formula, system, functional, remark, "binding energy of the Ta 4f7/2 photoemission line (zero at the Fermi level, calibrated using one measured line) [eV]"
"bare θ-TaN(0001), ending in Ta", "surface Ta atom (bonded to 3 N, and to 2 C and Mo of the adsorbate; level with the adsorbate-free surface's top heavy atom) beside reacted Mo(CO)6 (split into C5MoO5 (on Ta) and CO (on Ta)), adsorption density 1.12 nm⁻²", RPBE ΔSCF on r2SCAN+rVV10 geometries, "its lab check passed, but had no case like this; the surface is metastable, as it has a lower form; its calibration, in a metal, may not carry over; other products may be lower", 23.05